Calculated properties

compound	symmetry	system	functional	calculated widest gap near the Fermi level [eV]	calculated gap between filled and empty levels [eV]	net spin moment of the cell [μB]	largest spin moment on one atom [μB]
YAlO3	Pnma	Zn substituting for Al, 1 in 8	HSE06	6.384	0.831	1	0.179